Calculated properties

an adlayer of CO on Ir(100) (1.19 nm² cell) was studied in r2SCAN+rVV10//rev-vdW-DF2, where its integral adsorption energy per adsorbate at 0.8 nm⁻² (negative if bound) equals -2.48 eV, its integral adsorption energy per adsorbate at 3.4 nm⁻² (negative if bound) equals -2.53 eV, its integral adsorption energy per adsorbate at 6.7 nm⁻² (negative if bound) equals -2.56 eV, its integral adsorption energy per adsorbate at 8.4 nm⁻² (negative if bound) equals -2.46 eV, its integral adsorption energy per adsorbate at 10.1 nm⁻² (negative if bound) equals -2.40 eV and its integral adsorption energy per adsorbate at 11.8 nm⁻² (negative if bound) equals -2.27 eV.